Formula & Space group & System & Method & Remark & Result \\
\hline
wurtzite GaN & - & Mo(i), charge +1, spin 1/2, about C3v symmetry, nucleus: N with 4 Ga at 1.93 to 2.07 Å and 1 Mo at 2.36 Å, 2.36 Å from the atom with the most spin, mean of 3 alike & DFT-HSE06 & - & isotropic ¹⁴N hfcc -3.08 MHz; ¹⁴N anisotropic hyperfine constant b (A∥ = a + 2b) 0.55 MHz; ¹⁴N NQCC 0.54 MHz; quadrupole asymmetry parameter 0.04; site spin magnetisation (Voronoi-cell integration) 0.008 electrons; N_s↑ − N_s↓ in the atom's PAW sphere -0.001 electrons \\
α-cristobalite SiO2(101) surface with 4.9 single silanol groups per nm² & - & band of the bend of OH bonded to Si (mixed with the Si-O stretch of OH bonded to Si; motion of the slab's own bonds; the higher in wavenumber of 2 such; one mode per cell) at the reacting site before the step O-MoOCl3* + H → O-MoOCl2* + HCl (earlier: MoOCl4 binds at O-H and loses Cl as HCl), 1.6 nm² surface cell & DFT-PBEsol & not checked against measurements; rough, from few k-points & in-plane infrared intensity I_x + I_y per cell 100 km/mol \\
gas-phase dissociation Mn(OH)(hfac)⁺ → Mn(hfac)⁺ + OH & - & hfac: hexafluoroacetylacetonato & ωB97M-V//ωB97X-D3(BJ) & not checked against measurements & energy of dissociation at 0 K 2.66 eV \\
the reaction Ni(CH2CHCH2)2* → Ni(CH2CHCH2)* + CH2CHCH2* on Ni-terminated δ-Ni2Si(100) (axes b < a < c) precovered with 7.6 H per nm² & - & 1.05 nm² cell & harmonic transition-state theory on r2SCAN+rVV10//rev-vdW-DF2 & the same calculation in rev-vdW-DF2 missed its lab check on clean surfaces' barriers; may be too fast, as any rise to the separated fragments isn't counted & log10 k_fwd (s⁻¹) at 200 °C 12.2; log10 k_fwd (s⁻¹) at 300 °C 12.3; log10 k_fwd (s⁻¹) at 400 °C 12.3; log10 of the reactive sticking probability at 300 °C, assuming no blocking by the layer 0.0 \\
gaseous PH2F & - & name: fluorophosphine & binary-encounter-Bethe (BEB) theory on G0W0 levels//ωB97X-D3(BJ) & this method missed its lab check & peak total electron-impact ionisation cross-section 5.13 Å² \\
an antiparallel bilayer of MgCl2 on HfS2 sliding from AbC AcB to AbC BaC stacking & - & sites lettered from the bottom, anions in capitals, strained to a common lattice & rev-vdW-DF2 & not checked against measurements; this method probably binds layers somewhat too strongly & work of separation of the AbC AcB stacked bilayer 14.64 meV/Å^2; energy barrier for layer sliding, leaving AbC AcB stacking 14.18 meV per unit cell; ΔE_b/A for sliding out of AbC AcB stacking 1.247 meV/Å^2; energy barrier for layer sliding, leaving AbC BaC stacking 6.98 meV per unit cell \\
zinc-blende GaP & F-43m & K on Ga's site & DFT-r2SCAN & - & Bader charge of the K atom in charge state 0 0.72 e; Bader charge of the K atom in charge state -1 0.70 e; Bader charge of the K atom in charge state -2 0.70 e \\
uncovered TiN(100) substrate & - & one impact of a neutral 5 eV O atom, perpendicular impact aimed 0.1 Å from the highest Ti atom, trajectory 0.10 Å from an Ti 0.2 Å deep and 0.10 Å from an N 2.2 Å deep, slab temperature 0 K, depth increasing into the slab from zero at the host's highest atom, negative above it & r2SCAN molecular dynamics & one trajectory, not a mean & distance of the incident particle from the nearest target atom 1.1 fs into the simulation 3.19 angstrom; distance of the incident particle from the nearest target atom 8.7 fs into the simulation 2.53 angstrom; distance of the incident particle from the nearest target atom 15.4 fs into the simulation 1.83 angstrom; distance of the incident particle from the nearest target atom 22.5 fs into the simulation 1.20 angstrom; distance of the incident particle from the nearest target atom 25.3 fs into the simulation 1.38 angstrom; distance of the incident particle from the nearest target atom 33.6 fs into the simulation 2.31 angstrom \\
dissociation of adsorbed SiClF3 into adsorbed SiClF2 and F on Mo/Si-terminated tetragonal MoSi2(110) & - & - & harmonic transition-state theory on optB88-vdW//rev-vdW-DF2 & the same calculation in rev-vdW-DF2 missed its lab check on barriers; DFT didn't follow the whole path & log10 k_fwd (s⁻¹) at 200 °C 7.0; log10 k_fwd (s⁻¹) at 300 °C 7.9; log10 k_fwd (s⁻¹) at 400 °C 8.6; log10 k_b (s⁻¹ per site, unit coverages) at 300 °C 2.2; log10 of the reaction probability per gas-surface collision at 300 °C -3.7 \\
rutile (TiO2) & - & Co(Ti), charge +2, spin 3/2, about Cs symmetry, nucleus: O with 3 Ti at 1.93 to 2.01 Å, 2.78 Å from the atom with the most spin & r2SCAN on HSE06 geometries & a lower, rearranged state exists & e²qQ/h for ¹⁷O 1.46 MHz; site spin magnetisation (Voronoi-cell integration) 0.048 electrons \\
isolated Ca atom on free-standing monolayer 1H-MoS2 containing a tilt grain boundary of misorientation angle 21.8° made of 5- and 7-membered rings with Mo-Mo homoelemental bonds & - & - & RPBE on r2SCAN+rVV10 geometries & the same calculation in r2SCAN+rVV10 missed its lab check; the saddle is unconfirmed & energy of the transition state for crossing the sheet, with the free atom as zero 1.83 eV; transition-state energy for passing through the sheet, relative to an adatom on the pristine sheet 2.58 eV \\
amorphous In-Zn oxide (In:Zn = 1:2) & - & Zn atom (with a share of the trapped electrons; neighbours O at 2.01, 2.03 and 2.06 Å; nearest metal Zn at 2.40 Å; 1.91 Å from the defect) at an O vacancy holding one H (charge -1; as H on metal; the missing O was bonded to 1 In and 3 Zn; nearest metals Zn at 1.9 Å, Zn at 2.1 Å, In at 2.3 Å, Zn at 2.4 Å and Zn at 2.8 Å) & DFT-r2SCAN & not checked against measurements; a learned potential made the glass; it may ionize in a larger cell; metals trap two of the electrons, and in HSE06 such forms are almost never as stable as charge +1; without the cell's charged background, about 0.2 eV higher per unit of positive charge; with the core hole its sign may differ & Zn 1s binding energy shift in the initial-state approximation, relative to the Zn mean in the pristine film 0.33 eV; change in the atom's initial-state Zn 1s binding energy on introducing the defect 0.47 eV \\